When the reaction O-B(NMe2)2* + H2O → O-B(NMe2)(OH)* + HNMe2 (co-reactant's ligand exchange; following O-H* + B(NMe2)3 → O-B(NMe2)2* + HNMe2; the grafted B is bonded to one O of the surface) on α-cristobalite SiO2(101) surface with 4.9 single silanol groups/nm² (simulation box cross-sectional area: 1.63 nm2) is calculated with HSE06-D3(BJ)//r2SCAN+rVV10 (remark: r2SCAN+rVV10 missed its lab check on barriers; a lower path may exist), the activation energy from the adsorbed state is 0.98 eV, the barrier height measured from the separated reactants is 0.24 eV and the transition-state energy relative to the adsorbed products is 1.10 eV.
We ran RPBE//r2SCAN+rVV10 on the etch step *Ga + *NH2 + HF(g) + NH3(g) → *Ga-F + NH3(g) + NH3(g) (HF turning NH2 into NH3, with NH3 as the proton's relay) on slab of GaN(0001) passivated with NH2 on ¾ of its uppermost Ga atoms and NH3 on the remaining ¼ (periodic surface cell, 1.05 nm² in area) (remark: not checked against measurements; the polar slab has an unscreened field) and found that its Ea from an intermediate is 1.64 eV, its ETS − E_separated reactants is 1.01 eV and its reverse barrier from an intermediate is 0.77 eV.
When the etch step (*N)2Si(OH)2 + H2O(g) → (*N)Si(OH)3 + *NH (H2O breaking the Si-N back bond; once the site has reacted with 1 H2O) on non-crystalline Si3N4 with surface concentrations [NH2] = 4.3 nm⁻² and [NH] = 4.3 nm⁻² (site: Si, initial bonds: O 1.65 Å, O 1.66 Å, N 1.74 Å, N 1.74 Å, bond broken: 1.74 Å, cell area: 1.16 nm²) is calculated with r2SCAN+rVV10 (remark: this method missed its lab check on barriers; its edge-sharing tetrahedra may be unusually reactive; one patch of a glass that a learned potential made; one site of one small amorphous model; the surface is metastable, as it has a lower form), the activation energy from the adsorbed state is 1.56 eV, the energy of the transition state with respect to the infinitely separated reactants is 0.79 eV and the reverse barrier height is 1.33 eV.
We ran RPBE//r2SCAN+rVV10 on the reaction SnH4(g) → SnH3* + H* (dissociative adsorption; SnH3 goes to the Ge rest atom and H to the Ge adatom) at an adatom and the nearest rest atom (bare Ge and bare Ge) on clean Ge(111) 2×2 surface with Ge adatoms (slab model with a 1.66 nm² lateral cell) (remark: r2SCAN+rVV10 missed its lab check on barriers; a barrierless path may exist; a lower path may exist) and found that its activation energy from the adsorbed state is 0.59 eV, its ETS − E(separated reactants) is 0.75 eV, its activation energy of the reverse reaction is 1.31 eV and its overall activation energy, largest rise from any state to a later one is 0.75 eV.
We ran HSE06-D3(BJ)//r2SCAN+rVV10 on the etch step (*Si)(*SiH)Si(OH)2 + HF(g) → (*Si)SiF(OH)2 + *SiH2 (HF breaking the Si-Si chain bond; once the site has reacted with 1 H2O) on H-Si(110) surface with each top Si atom singly terminated (simulation box with 1.25 nm² in-plane area) (remark: r2SCAN+rVV10 missed its lab check on barriers) and found that its activation energy from the adsorbed state is 1.79 eV, its energy of the transition state with respect to the infinitely separated reactants is 1.26 eV and its reverse barrier height is 1.72 eV.
We ran rev-vdW-DF2//r2SCAN+rVV10 on the ligand transfer F* + SiBr4 → Br* + SiFBr3, which hands Br to a top Al atom (originally bonded to 2 O and 2 F) on fluorinated α-Al2O3(0001), with 10.2 F per nm² (1.37 nm² cell) (remark: r2SCAN+rVV10 missed its lab check on barriers; the starting site has a lower form) and found that its activation energy from the adsorbed state is 0.55 eV, its ETS − E_separated reactants is 0.29 eV, its ETS − E_products(ads) is 0.95 eV and its overall barrier including desorption (largest rise from any state to a later one) is 0.55 eV.
We ran RPBE//r2SCAN+rVV10 on the ligand transfer F* + SiHCl(CH3)2 → H* + SiFCl(CH3)2, which hands H to a top La atom (originally bonded to 9 F) on LaF3 (0001) (periodic surface cell, 1.33 nm² in area) (remark: r2SCAN+rVV10 missed its lab check on barriers; a higher saddle may lie on the way; a lower path may exist; the barrier may be largely the molecule's release from another site; the saddle covers only a later part of the step) and found that its activation energy from the adsorbed state is 1.12 eV, its ETS − E_separated reactants is 1.50 eV and its overall barrier including desorption (largest rise from any state to a later one) is 1.50 eV.